Simulation summary

- low-density amorphous InGaZnO4 (5.24 g/cm³), O atom (neighbours Zn at 1.88 Å (which has 3 O), Zn at 1.89 Å (4 O), Zn at 2.08 Å (4 O), In at 2.17 Å (5 O)), defect-free, quenched sample 1, 1 eV broadening, energy scale calibrated to ZnO's measured peak: r2SCAN with half a core hole (remark: not checked against measurements; a learned potential made the glass) peak cross-section of the O K-edge absorption (1st of 3 peaks) 1.16 Mb, peak cross-section of the O K-edge absorption (2nd of 3 peaks) 1.04 Mb, peak cross-section of the O K-edge absorption (3rd of 3 peaks) 0.49 Mb